Computed values

thermal ALD of Mo on Mo(110) using MoBr4 and HCOOH (doses: 10 Pa for 2 s then 100 Pa for 10 s, with 5 s purges) was studied in a mean-field microkinetic model on RPBE//rev-vdW-DF2 (worse than guessing on published processes) (remark: this model missed its lab check; etching; that may be false, as this functional puts deposition too far uphill; etching may be this functional's error), where its net Mo growth per cycle (300 °C) equals -0.78 atoms/nm² and its net Mo growth per cycle (400 °C) equals -4.0 atoms/nm².